DFT results

Crystal; Symmetry; Method; Result
SrZnSi; P63/mmc, no. 194; r2SCAN; "colour CIELAB (L*) 74; colour CIELAB (a*) -4; colour CIELAB (b*) 18; colour CIELAB (C*) 19"
Cu2HgSnTe3S; Cm, no. 8; HSE06; calculated band gap 0.36 eV
Ca2Rh; I4/mmm, no. 139; r²SCAN+rVV10; "wavelength (dip in reflectance) 520 nm; reflectance (dip in reflectance) 51 %"
La4AuIn; P21/m, no. 11; r2SCAN; "electrons per atom (filled shells, La 5d) 2.2; band centre from the Fermi level (filled shells, La 5d) -1.33 eV; electrons per atom (filled shells, La 4f) 0.1; band centre from the Fermi level (filled shells, La 4f) -1.11 eV; electrons per atom (filled shells, Au 5d) 9.5; band centre from the Fermi level (filled shells, Au 5d) -4.86 eV"